Computed values

formula & system & theory & remark & result \\
\hline
bond scission of adsorbed CH$_3$N(CH)CHCN(CH$_3$)CH$_3$ that gives CH$_3$N(CH)CHCN(CH$_2$)CH$_3$* and H* on cobalt (0001) & - & optB88-vdW//rev-vdW-DF2 & not checked against measurements & reaction energy with each species adsorbed separately 0.03 eV \\
reaction SiCH3* → CH3* + Si* on Co/Si-terminated CoSi(100) precovered with 7.7 O per nm² & simulation cell of 1.17 nm² in the surface plane & RPBE//rev-vdW-DF2 & not checked against measurements; the surface itself rearranges; the layer rearranges into a lower form than its reference; the layer has a lower arrangement that the search missed & reaction energy with each species adsorbed separately 0.42 eV \\
a-Si$_2$N$_2$O & reaction Si-N + HBr → Si-Br + H-N of one molecule with one Si-N bond, one site picked for a low product, d(Si–N) = 1.87 Å, CN(attacked Si) = 1 O + 3 N, CN(leaving N) = 3 Si, ∠Si–N–Si = 89° and 153° to this bond & r2SCAN+rVV10 & this method missed its lab check on reaction energies; a learned potential made the glass & net reaction energy E$_{rxn}$ (reference: molecule in vacuum and empty glass matrix, negative values favorable) -0.94 eV \\
(110)-oriented MgF$_2$ surface & ligand transfer F* + Hhfac → hfac* + HF, which hands hfac to a top Mg atom (originally bonded to 5 F), lateral cell area of 1.58 nm² & rev-vdW-DF2//r2SCAN+rVV10 & not checked against measurements; the product has a lower form & reaction energy from the separated reactants to the separated products 0.34 eV \\
a-Si$_3$N$_4$ slab terminated by NH$_2$ (4.3 nm⁻²) and NH (4.3 nm⁻²) & reaction N-H* + Ru(C6H6)(chd) → N-Ru(C6H6)(chd·H)* (Ru(C6H6)(chd) = (benzene)(1,3-cyclohexadiene)ruthenium) at a full inhibitor layer of acetylacetone (enol) (bound by Hacac + NH2* → C5H7O2* + NH3; 3.4 per nm²), less one molecule per cell,, lateral cell area: 1.16 nm² & r2SCAN+rVV10 & not checked against measurements; a spectator ligand has slipped on or left its metal; its edge-sharing tetrahedra may be unusually reactive; one patch of a glass that a learned potential made; the slab has a lower form & adsorbed-product state energy with respect to the isolated reactants 1.24 eV \\
SiH$_2$* → SiH* + H* on the Si/Ti-terminated C54-TiSi$_2$(131) surface (lattice parameters a < b < c) & - & rev-vdW-DF2 & not checked against measurements & reaction energy with each species adsorbed separately 0.02 eV \\
the reaction CCCC* → CCC* + C* on Ir(211) & - & optB88-vdW//rev-vdW-DF2 & not checked against measurements & reaction energy with each species adsorbed separately -0.28 eV \\
hydrogenated amorphous SiCN with 39 atomic percent hydrogen (simulated as Si$_{36}$N$_{22}$C$_{28}$H$_{54}$) & reaction Si-C + H2S → Si-SH + H-C of one molecule with one Si-C bond, minimum from a search over such bonds & r2SCAN+rVV10 & this method missed its lab check on reaction energies; the glass is a bond-switching model & net reaction energy E$_{rxn}$ (reference: molecule in vacuum and empty glass matrix, negative values favorable) -1.71 eV \\
the reaction AlH2F* → AlHF* + H* on Ru(0001) & - & rev-vdW-DF2 & this method puts whole depositions too far uphill & reaction energy with each species adsorbed separately -0.05 eV \\
the reaction SiCl3I* → SiCl2I* + Cl* on Ni-terminated δ-Ni2Si(100) (axes b < a < c) & - & r2SCAN+rVV10//rev-vdW-DF2 & not checked against measurements; a bond is so stretched that an adsorbate may be little more than its pieces & reaction energy with each species adsorbed separately -1.54 eV \\
splitting of chemisorbed SiHI$_3$ into adsorbed SiI$_3$ and a hydrogen adatom on Si-terminated CoSi$_2$(111) & - & optB88-vdW//rev-vdW-DF2 & not checked against measurements & reaction energy with each species adsorbed separately -0.97 eV \\
reaction Rh(acac)* + H* → Rh* + Hacac* on Si-terminated MnP-type RhSi(011) (axes b < a < c) & Hacac: acetylacetone (enol), acac: acetylacetonate & r2SCAN+rVV10//rev-vdW-DF2 & this method puts whole depositions too far uphill & reaction energy with each species adsorbed separately 1.44 eV \\